We ran r²SCAN+SOC on a neutral vacancy on the Ta sublattice (14-fold site) in Cu$_2$Ta$_3$ (#139) (25-atom host supercell, Cu-rich regime) (remark: doubtful: it includes the strain energy of another functional's geometry) and found that its defect formation enthalpy ΔH$_f$ is 3.14 eV. When a substitutional Mg impurity at the Na site in TlNaO$_2$ (#141) (sublattice concentration 1/8) is calculated with r²SCAN, the unit-cell parameter a is 4.740 Å, the cell parameter along the c axis is 9.406 Å, the average distance from the dopant site to its 6 nearest neighbors is 2.217 Å and the relative change in volume per atom is -1.588 %. When the (100) surface of LaPtRhGe2 (P4/nmm) (4.3 Å film) is calculated with r²SCAN, the vacuum work function is 3.89 eV. We ran LDA on a substitutional Pb impurity at the In site (site 2 of 7) in In$_7$P$_6$As (#160) (sublattice concentration 1/21) (remark: doubtful: it includes the strain energy of another functional's geometry) and found that its substitution energy is 1.29 eV. We ran PBEsol on the (100) facet of Sc$_4$YN$_5$ (#87) (10.8 Å thick layer) and found that its ionization potential is 3.53 eV. We ran N12 on the (100) facet of CuPdSr$_3$ (#11) (14.1 Å thick layer) and found that its vacuum work function is 2.83 eV. We ran HSE06 on Ag$_2$MgSiTeS$_3$ (#8) and found that its electron effective mass m* is 0.23 m0. When the (110) facet of Ru$_2$MnAs (#225) (8.4 Å thick layer) is calculated with HSE06 (remark: doubtful: it includes the strain energy of another functional's geometry), the surface energy per unit area is 1.65 J m-2. We ran HSE06 on Cd2SeTe (Cm) and found that its computed VBM–CBM gap is 1.31 eV. We ran r²SCAN on BiPd$_2$Sr (#59) and found that its volume is 24.6 A^3/atom. When Al$_3$AgAs$_2$Se$_2$ (#115) is calculated with HSE12, the computed largest energy gap near the Fermi level is 2.398 eV and the computed energy separation between the highest filled and lowest empty states is 2.398 eV. We ran r²SCAN+D3(BJ) on the neutral Si self-interstitial in Sc$_3$Si$_5$ (#157) (24 atoms per supercell) (remark: doubtful: the average over energy may be far from the value at the Fermi level itself, and can even change the other way) and found that its electronic density of states near the Fermi level (within about 0.4 eV) is 0.376 states/eV per atom. We ran HSE06 on a film, in (100) orientation, of AlAu$_2$Ca$_2$ (thickness ≈ 15 Å, indices referred to the ordered cell, Cu substituted for the outermost Au) and found that its vacuum work function is 2.63 eV. We ran BLYP on a neutral In vacancy (site 1 of 2) in In5AlAs6 (P31m) (36-atom cell, from the pure elements) (remark: doubtful: it includes the strain energy of another functional's geometry) and found that its defect formation enthalpy ΔH$_f$ is 2.32 eV. When Ir4Rh (I4/m) is calculated with PBEsol, the electronic density of states near the Fermi level (within about 0.2 eV) is 0.980 states/eV per atom. When ordered Sr$_{0.5}$Ca$_{0.5}$CuCl$_4$ (#97) is calculated with vdW-DF2 (remark: doubtful: it includes the strain energy of another functional's geometry), the formation energy is -1.70 eV atom⁻¹. We ran HSE06 on ZnLi$_4$N$_2$ (#12) and found that its median energy of optical transitions is 6.071 eV. We ran PET-MAD-S 1.6 (machine-learned potential) on the (110) facet of Cu$_2$PdTi$_2$ (#129) (6.7 Å thick layer) and found that its surface energy per unit area is 1.89 J m-2. We ran r²SCAN on the (110) facet of SnZnRhRu (#216) (4.4 Å thick layer) and found that its electronic density of states near the Fermi level (within about 0.2 eV) is 1.231 states/eV per atom. We ran r²SCAN on a substitutional Nb impurity at the Ti site in A15 IrTi$_3$ (sublattice concentration 1/24) and found that its electronic density of states near the Fermi level (within about 0.4 eV) is 1.179 states/eV per atom. When a neutral Ga-on-Al antisite (next to 3 N and 1 P) in ordered Ga$_{1.25}$Al$_{0.75}$NP (#160) (48-atom supercell, referenced to the pure elements) is calculated with TM (remark: doubtful: it includes the strain energy of another functional's geometry), the defect formation enthalpy ΔH$_f$ is 0.97 eV. We ran PET-MAD-S 1.6 (machine-learned potential) on Al$_7$In$_6$ (#166) and found that its min. optical phonon freq. at Γ (imag. as negative) is 24.55 cm⁻¹. When the (100) facet of AlMoSb (#107) (8.6 Å thick layer) is calculated with r²SCAN, the electronic density of states near the Fermi level (within about 0.2 eV) is 0.752 states/eV per atom. When Ru substituting for Nb in fergusonite LaNbO4 (C2/c) (1 in 4) is calculated with HSE06, the substitution energy is 7.80 eV. We ran PBEsol on a neutral As-on-In antisite (next to 3 As and 1 P) in Al$_2$InPAs$_2$ (#156) (48 atoms per supercell) and found that its average nearest-neighbor outward relaxation at the defect site is 0.014 Å and its maximum host-atom displacement Δr$_{max}$ is 0.132 Å. We ran PBEsol on the (010) surface of Pt2Cu13 (P-1) (10.7 Å film) and found that its surface energy per unit area is 2.12 J m-2. We ran HSE06 on SnPdTe$_4$ (#14) and found that its electronic density of states near the Fermi level (within about 0.4 eV) is 0.431 states/eV per atom. When the (100) facet of AuLaO$_3$ (#11) (11.4 Å thick layer) is calculated with HSE06, the computed direct gap E$_g$,dir is 3.336 eV. We ran PBEsol on a substitutional In impurity at the Sn site in SnHfCd$_2$O$_6$ (#146) (sublattice concentration 1/4) and found that its substitution energy is 2.45 eV. When Sc substituting for Ir (13-fold site) in Ir3Si (I4/mcm) (1 in 24) is calculated with HSE06, the substitution energy is -1.24 eV. When a neutral Sc vacancy in Ba3Sc2WO9 (P-3m1) (30-atom cell, from the pure elements) is calculated with PBEsol, the defect formation enthalpy ΔH$_f$ is 13.47 eV. When a neutral Ta vacancy (9-fold site) in Ta2Si (Pnma) (24-atom cell) is calculated with r²SCAN, the electronic density of states near the Fermi level (within about 0.4 eV) is 0.366 states/eV per atom.